Calculated properties

[r²SCAN] G-phase Sc6Ni16Ge7: enthalpy of formation = -0.6 eV/atom
[r2SCAN+rVV10] CaIn2F8 in C2/m: net magnetization = 0.0 μ_B/atom